Simulation summary

Hf2ZrSe6 in P-31m, #162, freestanding sheet, 2 layers by PBE+D3(BJ) → average nearest-neighbour interatomic distance 2.674 angstrom, z_max − z_min of the atomic positions 9.272 angstrom, average spacing between neighboring layers 6.091 angstrom
LiAg in R-3m, #166 by r2SCAN → density of states N(E) averaged over approximately EF ± 0.4 eV 0.271 states/eV per atom
Zr3CN in R32, #155, neutral Zr self-interstitial (Zr_i), 30-atom cell by PBE → density of states N(E) averaged over approximately EF ± 0.4 eV 0.536 states/eV per atom
argutite (GeO2), (100) surface, 11.2 Å film by PBE → EA 6.57 eV
ordered Si0.5Ge0.25Sn0.25 in R3m, #160, B dopant on a Si site (B_Si) (next to 1 Ge and 3 Sn), 1 in 14 by r²SCAN+SOC (remark: doubtful: it includes the strain energy of another functional's geometry) → substitution energy 0.66 eV
ZnS in R3m, #160, (11-20) surface, 5.8 Å film by PBEsol+D3(BJ) (remark: doubtful: it includes the strain energy of another functional's geometry) → γ_surf 0.87 J/m²
InGa5Te6 in Cm, #8, freestanding sheet, 1 layer by r²SCAN+D3(BJ) → ionization potential (IP) 5.51 eV
LiBeAs in P4/nmm, (001) surface, 18.2 Å film by MACE-MPA-0+D3(BJ) (machine-learned potential) → γ_surf 0.68 J/m²
Sn3S2Se4 in C2/m, #12, freestanding sheet, 1 layer by r²SCAN+D3(BJ) → EA 5.18 eV
CoFe in Pm-3m, #221 by PBEsol → cell length a 2.797 angstrom; vs measured: a = 2.86 Å (wairauite)
W3MoS4Se4 in P-6m2, #187, P dopant on a Se site (P_Se) (site 1 of 2), 8.33% P by PBE+D3(BJ) (remark: doubtful) → net spin magnetic moment per cell 0.122 Bohr magnetons, largest atomic spin magnetic moment 0.015 Bohr magnetons
HfMoN2 in P3, #143, neutral Mo-site vacancy (V_Mo) (3-fold site), 36-atom cell, from the pure elements by PBEsol → formation energy 3.96 eV
ZrSn3S8 in P2/m, #10 by LDA (remark: doubtful: it includes the strain energy of another functional's geometry) → enthalpy of formation -0.76 eV per atom
Ru, (10-10) surface, 7.1 Å film by EAM (force field) → γ_surf 2.93 J/m²
MnFeNi in I4mm, (100) surface, 3.6 Å film by PBEsol → density of states N(E) averaged over approximately EF ± 0.2 eV 1.230 states/eV per atom, spin polarisation near the Fermi level -30.34 %, largest atomic spin magnetic moment 3.390 Bohr magnetons
ordered Hf0.5Zr0.5S2 in C2/m, #12, freestanding sheet, 3 layers by HSE06@PBE → theoretical direct gap Eg,dir 1.963 eV
InGaSeTe in Cm, #8 by rev-vdW-DF2 → average spacing between neighboring layers 4.670 angstrom
Ge6SiC in P3m1, #156 by rev-vdW-DF2 → density of states N(E) averaged over approximately EF ± 0.4 eV 0.090 states/eV per atom
Cd2SeTe in P3m1, (11-20) surface, 11.1 Å film by LDA → EA 4.23 eV
Ba2TiTaO6 in P4/mmm, #123, neutral Ta self-interstitial (Ta_i), 30-atom cell, from the pure elements by PBEsol (remark: doubtful) → formation energy 8.68 eV
In3Al5GaN9 in Cm, close pair by PET-OMat-S (machine-learned potential) → pair interaction energy (negative = attractive) 0.009 eV
ScZrCu2 in P4/mmm, #123, (110) surface, 4.5 Å film by PBE (remark: doubtful: it includes the strain energy of another functional's geometry) → γ_surf 1.39 J/m²
cubic ZrN, S dopant on a N site (S_N), 1 in 16 by AM05 → density of states N(E) averaged over approximately EF ± 0.4 eV 0.330 states/eV per atom
Na3Bi, thin (10-10)-oriented layer, about 9 Å thick, with Li for the outermost Na by PBEsol+D3(BJ) (remark: doubtful: the gap is so narrow that the bands may be crossed or inverted) → theoretical energy gap 0.03 eV
Fe2SbAsS2 in Pc, #7 by MACE-MPA-0 (machine-learned potential) → enthalpy of formation -0.38 eV per atom
alpha-PbF2 in Pnma, #62, (001) surface, 3.8 Å film by PBEsol → ionization potential (IP) 6.66 eV
D023 HfAl3 in I4/mmm, #139, (100) surface, 8.0 Å film by PBE → work function φ 4.26 eV
Ta2PdSe6 in C2/m, #12, freestanding sheet, 2 layers by r²SCAN+D3(BJ) → density of states N(E) averaged over approximately EF ± 0.2 eV 0.131 states/eV per atom
TiSnSe4 in P2/m, #10 by r²SCAN+rVV10 → density of states N(E) averaged over approximately EF ± 0.2 eV 0.239 states/eV per atom
Ta2NbGe6 in C222 by WC (remark: doubtful: it includes the strain energy of another functional's geometry) → formation energy referenced to the P6222 phases of TaGe2 and NbGe2 -1.356 meV atom⁻¹
Si2CGe in P3m1, #156 by PBEsol → density of states N(E) averaged over approximately EF ± 0.2 eV 0.256 states/eV per atom, Fermi-surface average of vF 5.516 10⁵ m/s
Li2Si in R-3m, #166, (11-20) surface, 8.6 Å film by r2SCAN (remark: doubtful: it includes the strain energy of another functional's geometry) → γ_surf 0.63 J/m²